Calculated properties

Calculations on FrTlLu₂Se₄ (#10) with HSE06 with spin-orbit coupling yield a ΔEg (smallest vertical gap minus band gap, HSE06 with SOC) of 0.56 eV and a HSE06 band gap reduction due to spin-orbit coupling of 0.31 eV.

Calculations on PdSe₂Br₆ (#2) with r2SCAN+rVV10 yield an average volume per atom of 30.2 Å3/atom.

With r²SCAN, we obtain for NaCoH4 (Cmcm) a ρ_calc of 3.00 g/cm³, a decomposition energy (negative if stable) of 93 meV per atom and a cohesive energy of the solid of 2.60 eV atom⁻¹.

With r2SCAN+rVV10, we obtain for NiIr₂Zn₅ (#55) a B0 of 190 GPa.

With r²SCAN, we obtain for Pb₃ZrF₁₀ (#63) an ε∞ (r2SCAN) of 3.14.

Calculations on LiPrPtSn (#216) with PBE yield a ΔHf of -0.83 eV atom⁻¹.

In experiments on NiPdF6 (R-3), the saturation moment per atom is 0.177 μB (LiSbF6 type, 4.2 K, magnetization vs 1/H). Calculations on NiPdF₆ (#148) with PBE yield a net spin moment of 0.25 μ_B/atom.

With r2SCAN+rVV10, we obtain for lithium cyanamide (#43) a ΔHf of -0.73 eV atom⁻¹.